When BaCaAuP (space group F-43m) is calculated with DFT (PBEsol), the energy of formation is -0.85 eV/atom. We ran PET-OMAD-S (machine-learned potential) on KCuCdS2 (space group Cmme) and found that its energy of formation is -0.68 eV/atom. We ran DFT (PBEsol) on HfNb2TaN4 (space group P3m1) and found that its energy of formation is -1.42 eV/atom. We ran DFT (PBEsol) on ordered AgIn2.5Al0.5 (space group I4/mmm) and found that its energy of formation is 0.09 eV/atom.